First-principles data

Crystal; Space group; System; Theory; Remark; Specific surface energy [J/m2]
La2MgSnO6; P21/c; (010) surface; r²SCAN; -; 1.31
MAX-phase GaTi2N(10-11) slab; -; -; r²SCAN; -; 2.01
Sc5Si4(201) slab; P4_12_12, #92; -; r²SCAN; -; 1.52
CaLa2S4; I-42d; (112) surface; r²SCAN+rVV10; -; 0.87
GaV5C2(103) slab; Immm, #71; -; r²SCAN; -; 2.57
AlPdMg(11-24) slab; P6_3/mmc, #194; -; r²SCAN; perhaps lowered by a distortion; 1.09
V3Zr3C(100) slab; Fd-3m, #227; -; r²SCAN; -; 2.05
Ga5CuSe8(100) slab; C2, #5; -; r²SCAN; -; 0.47
LaBiO4; P21/c; (100) surface; r²SCAN+rVV10; -; 1.03
In4CdNi(001) slab; I4/mcm, #140; spin polarisation off; r²SCAN; -; 0.59
TlPd5Sb3(021) slab; Cmcm, #63; -; r²SCAN; -; 0.68
CdMg5S6(131) slab; C2/m, #12; -; r²SCAN+rVV10; -; 0.60
Cd4ZnTe5; I-4; (120) surface; r²SCAN; -; 0.28
RuSn; Pm-3m; (221) surface; r²SCAN; -; 1.31
OsRuZr2(331) slab; Fm-3m, #225; -; r²SCAN; -; 2.57
Ge2Te3(10-12) slab; P-31m, #162; -; r²SCAN+rVV10; -; 0.29